## NaMoO$_6$As [Pca2$_1$, orthorhombic]
r2SCAN meta-GGA results
formation enthalpy: -1.84 eV/atom